Calculated properties

Q: What does Boltzmann equation in r2SCAN+rVV10 give for Ag2CdSiTe4 (Pc)?
A: The relative coherence contribution to the lattice thermal conductivity at 300 K (BTE, r2SCAN) is 17.38 %, the ratio of κ_L in the most conductive direction to that in the least conductive at 300 K (Boltzmann transport, r²SCAN) is 1.17, the lattice thermal conductivity along the least conductive direction at 300 K (BTE, r2SCAN) is 0.59 W m-1 K-1, the average phonon linewidth-to-frequency ratio at 300 K from the Boltzmann transport equation with r2SCAN is 5.40 % and the average lattice thermal conductivity at 300 K (r2SCAN+rVV10) is 0.65 W m-1 K-1.

Task: estimate the r2SCAN+rVV10 result for a (01-15) slab of cobalt gallium rhodium sulfide Co2GaRh3S8 (R-3m) (remark: may be polar).
Answer: surface energy σ 1.14 J/m²